DFT results

DFT-HSE06 predicts that NiRu2W [#123] has a Debye temperature ΘD from the average sound velocity of 496.5 K.

DFT-PBEsol gives AlTi2SiGe [#44] a Debye temperature ΘD from the average sound velocity of 535.1 K.

DFT (LDA) predicts that AgKF6 [#166] has a Debye temperature ΘD from the average sound velocity of 237.3 K.

HISS gives InYCu [#194] a Debye temperature ΘD from the average sound velocity of 305.8 K.

DFT-PBEsol predicts that Mg3CdSe3Te [#160] has a Debye temperature ΘD from the average sound velocity of 205.5 K.

DFT-r2SCAN gives GaAl4As2Bi3 [#119] a Debye temperature ΘD from the average sound velocity of 258.2 K.

DFT-PBEsol predicts that Hf4CN3 [#65] has a Debye temperature ΘD from the average sound velocity of 532.9 K.

DFT-PBEsol gives ordered SrMg0.5Zn0.5 [#99] a Debye temperature ΘD from the average sound velocity of 185.6 K.

DFT-PBEsol gives Lu4SiGe3O14 [R-3m] a Debye temperature ΘD from the average sound velocity of 590.1 K.

DFT-HSE06 gives ReRb2CsO4 [#82] a Debye temperature ΘD from the average sound velocity of 175.1 K.

DFT-PBEsol predicts that PtCaSe6 [#2] has a Debye temperature ΘD from the average sound velocity of 180.9 K.

DFT-PBEsol predicts that ordered AlAs0.8Sb0.2 [#119] has a Debye temperature ΘD from the average sound velocity of 354.8 K.

DFT-PBEsol predicts that CuCoLaCa [#38] has a Debye temperature ΘD from the average sound velocity of 230.7 K.

DFT-PBEsol predicts that ZnPdRhHf [#119] has a Debye temperature ΘD from the average sound velocity of 314.6 K.

WC predicts that MgCaBa [#107] (remark: doubtful: it relaxed to a cell whose proportions differ from the given one's by over 8%) has a Debye temperature ΘD from the average sound velocity of 192.8 K.

DFT-HSE06 predicts that LuKO2 [#194] has a Debye temperature ΘD from the average sound velocity of 383.9 K.

DFT-PBEsol gives Zr3Mo3C4 [C2] a Debye temperature ΘD from the average sound velocity of 553.9 K.

DFT-PBEsol gives AgCdScY [#216] a Debye temperature ΘD from the average sound velocity of 233.8 K.

PET-OMAD-S (machine-learned potential) gives In2ScCu3O6 [#12] a Debye temperature ΘD from the average sound velocity of 374.1 K.

DFT-PBEsol gives NaCsSe [#187] a Debye temperature ΘD from the average sound velocity of 158.9 K.

DFT-PBEsol gives Na3YP2O8 [C2/m] a Debye temperature ΘD from the average sound velocity of 458.1 K.

DFT-PBEsol predicts that Al2YLa5C2 [#139] has a Debye temperature ΘD from the average sound velocity of 298.4 K.

DFT-PBEsol gives BiMg2CaAs [#156] a Debye temperature ΘD from the average sound velocity of 275.6 K.

DFT-PBEsol gives AlNbMn [#194] a Debye temperature ΘD from the average sound velocity of 420.6 K.

DFT-PBEsol predicts that La2PdCuAl4 [Amm2] has a Debye temperature ΘD from the average sound velocity of 316.1 K.

DFT-PBEsol predicts that HfSc2Se4 [#65] has a Debye temperature ΘD from the average sound velocity of 315.9 K.

DFT-PBEsol predicts that Mg3ZnSe4 [R-3m] has a Debye temperature ΘD from the average sound velocity of 357.1 K.

DFT-PBEsol gives MoCaS4 [#88] a Debye temperature ΘD from the average sound velocity of 234.3 K.

DFT-PBEsol gives CuNiSb2 [#164] a Debye temperature ΘD from the average sound velocity of 290.9 K.

DFT-PBEsol predicts that CdBaOSe [#186] has a Debye temperature ΘD from the average sound velocity of 216.2 K.

DFT-PBEsol gives PbSrBa2Te2S2 [#10] a Debye temperature ΘD from the average sound velocity of 208.7 K.

PET-MAD-S 1.6+D3(BJ) (machine-learned potential) predicts that KRbCs2Cl4 [#10] has a Debye temperature ΘD from the average sound velocity of 168.5 K.